Calculated properties

Calculations on one Pt atom on suspended single-layer 1H-NbS2 with two vertically aligned S vacancies, one per face (where it lands) with rev-vdW-DF2 yield a Bader charge on the Pt atom of -0.77 e, a μ_Pt (Hirshfeld) of 0.00 μB, a M_tot of 0 μB and a distance of closest approach between Pt and Nb atoms of 2.53 angstrom.
Calculations on one Pt atom on free-standing monolayer 1H-TaS2 with one S vacancy in the upper face (where it lands from above) with rev-vdW-DF2 yield a Bader charge on the Pt atom of -0.67 e, a μ_Pt (Hirshfeld) of 0.00 μB, a M_tot of 0 μB and a distance of closest approach between Pt and Ta atoms of 2.58 angstrom.
With r2SCAN+rVV10, we obtain for single Pt atom on freestanding pristine monolayer 1T-PtSe2 (where it lands) a Bader charge on the Pt atom of -0.10 e, a μ_Pt (Hirshfeld) of 0.00 μB, a M_tot of 0 μB, a distance of closest approach between Pt and Se atoms of 2.27 angstrom and a smallest Pt···Pt distance of 2.56 angstrom.
Calculations on Pt diffusing by the vacancy mechanism in TiC (titanium carbide) [Fm-3m, #225] (on C's site, paired with a vacancy of C) with DFT (r2SCAN) yield a Bader charge on Pt at the saddle point of -1.02 e, a μ(Pt) at the transition state of 0.0 μB, a relaxation volume at the saddle point of 21.9 Å3, a nearest platinum-carbon distance at the transition state of 2.13 angstrom and a nearest platinum-titanium distance at the transition state of 2.34 angstrom.
Calculations on one Pt atom on free-standing monolayer 1H-WSe2 with a vacancy of one W and three of its Se neighbours (cut from the upper face) (where it lands from above) with r2SCAN+rVV10 yield a Bader charge on the Pt atom of -0.39 e, a μ_Pt (Hirshfeld) of 0.00 μB, a M_tot of 0 μB, a distance of closest approach between Pt and Se atoms of 2.43 angstrom and a distance of closest approach between Pt and W atoms of 2.87 angstrom.
With r2SCAN+rVV10, we obtain for single Pt atom on suspended pristine graphene, 6% biaxial tension applied (where it lands) a Bader charge on the Pt atom of 0.07 e, a μ_Pt (Hirshfeld) of 0.00 μB, a M_tot of 0 μB and a distance of closest approach between Pt and C atoms of 2.05 angstrom.